mTASK predicts that PbLaPSe (R3m) has an electron effective mass of 0.65 m₀.

HSE06 gives Ga (Fm-3m) a density of states N(E) averaged over approximately E$_{F}$ ± 0.2 eV of 0.333 states/eV per atom and an avg. Fermi velocity v$_{F}$ of 18.78 10⁵ m/s.

PBEsol gives NiCo6Ag (P4/mmm) a lowest ω$_{opt}$(Γ) (< 0 if imaginary) of 106.4 1/cm.

HSE06 gives Pb2ZrO2Se2 (I4/mmm) (+3% uniaxial strain along [110], other dimensions held) an electron effective mass of 0.30 m₀.

PBEsol gives HfCuPb (Pnma) (+1% biaxial strain in the (100) plane) a mean atomic volume of 19.2 Å³ per atom.

PBEsol predicts that Zr$_{3}$AlP (Cmcm) has a density of states N(E) averaged over approximately E$_{F}$ ± 0.2 eV of 0.762 states/eV per atom, an isotropic shear modulus μ (Hill approximation) of 38.12 GPa, an E$_{VRH}$ of 102.6 GPa, a Hill-averaged Poisson ratio of 0.346, a polycrystalline longitudinal sound velocity of 5.422 km s⁻¹ and an aggregate shear-wave velocity V$_{S}$ of 2.631 km s⁻¹.

r2SCAN gives LiLuRhSb (F-43m) a mass density of 9.693 g/cm3, an average nearest-neighbor distance of 2.828 Å, a cell parameter a of 6.531 Å and an average distance from the Lu site to its 8 nearest neighbors of 2.828 Å.

HSE06 gives SrN$_{6}$ (P2$_{1}$/m) (+0.5% uniaxial strain along [100]) a theoretical minimum direct band gap of 5.191 eV and a median of the optical transition energies of 7.117 eV.

r2SCAN+D3(BJ) gives C6H7N3O3 (P21/c) a distance from nitrogen to the closest atom in its first coordination shell of 1.028 Å and a longest N–neighbour distance in the first coordination sphere of 1.040 Å.

PBEsol predicts that CaLiSeF (P4/nmm) (on the lattice of SrLiSeF) has an incompressibility of 34 GPa.

PBEsol gives Rb$_{2}$CdGeSe$_{4}$ (C2) an E$_{rel}$ (reference: I$\bar{4}$ ordering, 100% unlike pairs) of 39.77 meV/atom.

r2SCAN predicts that YOs$_{2}$GeP (I4mm) has a theoretical bandgap of 0.00 eV.